transition-state theory on optB88-vdW//r2SCAN+rVV10 predicts that the reaction APTES → Si(OEt)2(C3H8N)* + OEt* (APTES = (3-aminopropyl)triethoxysilane) on W(110) (clean surface) (surface cell area 1.13 nm², p = 10 Pa) (remark: r2SCAN+rVV10 missed its lab check on sticking probabilities) has a log10 of the reverse rate constant in s⁻¹ (250 °C) of 2.6 and a log10 of the reaction probability per collision (250 °C) of 0.0.